Simulation summary

bare Cu(110) slab, MoCl5 adsorbed on a full inhibitor layer of aniline (bound by aniline → C6H6N* + ½ H2; 3.7 per nm²), less one molecule per cell,, slab cell with a surface area of 1.08 nm²
functional: transition-state theory on rev-vdW-DF2//r2SCAN+rVV10
remark: not checked against measurements; with estimated vibrations
activation energy of non-dissociative desorption at 400 °C (Arrhenius): 2.91 eV
log10(k<sub>des</sub>/s⁻¹) for molecular desorption at 250 °C: -9.8
log10(k<sub>des</sub>/s⁻¹) for molecular desorption at 400 °C: -3.5
log10(k<sub>des</sub>/s⁻¹) for molecular desorption at 550 °C: 0.5

Ru(0001) surface covered by a quarter monolayer of oxygen on hcp sites in a (2×2) pattern, bis(ethylcyclopentadienyl)ruthenium adsorbed on a full inhibitor layer of aniline (bound by aniline → C6H6N* + ½ H2; 4.0 per nm²), slab cell with a surface area of 1.76 nm²
functional: transition-state theory on optB88-vdW//r2SCAN+rVV10
remark: not checked against measurements; with estimated vibrations
activation energy of non-dissociative desorption at 250 °C (Arrhenius): 0.74 eV
log10(k<sub>des</sub>/s⁻¹) for molecular desorption at 150 °C: 9.4
log10(k<sub>des</sub>/s⁻¹) for molecular desorption at 250 °C: 11.1
log10(k<sub>des</sub>/s⁻¹) for molecular desorption at 350 °C: 12.3

bare TiN(100) surface, tricarbonyl(trimethylenemethane)ruthenium adsorbed on a full inhibitor layer of (dimethylamino)dimethyl(octyl)silane (bound by SiMe2(nOct)(NMe2) → SiC12H28N* + ½ H2; 1.1 per nm²), less one molecule per cell,, slab cell with a surface area of 1.78 nm²
functional: transition-state theory on optB88-vdW//r2SCAN+rVV10
remark: not checked against measurements; its electronic state is in doubt; with estimated vibrations
activation energy of non-dissociative desorption at 250 °C (Arrhenius): 1.52 eV
log10(k<sub>des</sub>/s⁻¹) for molecular desorption at 150 °C: 1.5
log10(k<sub>des</sub>/s⁻¹) for molecular desorption at 250 °C: 5.0
log10(k<sub>des</sub>/s⁻¹) for molecular desorption at 350 °C: 7.3

bare W(110), tetrakis(dimethylamido)hafnium adsorbed on a full inhibitor layer of diethyl disulfide (bound by Et2S2 → 2 C2H5S*; 2.7 per nm²), less one molecule per cell,, 1.48 nm² cell
functional: transition-state theory on r2SCAN+rVV10
remark: not checked against measurements; with estimated vibrations
activation energy of non-dissociative desorption at 250 °C (Arrhenius): 0.80 eV
log10 of the prefactor of molecular desorption in s⁻¹ at 250 °C: 19.1
log10(k<sub>des</sub>/s⁻¹) for molecular desorption at 150 °C: 9.5
log10(k<sub>des</sub>/s⁻¹) for molecular desorption at 250 °C: 11.4
log10(k<sub>des</sub>/s⁻¹) for molecular desorption at 350 °C: 12.6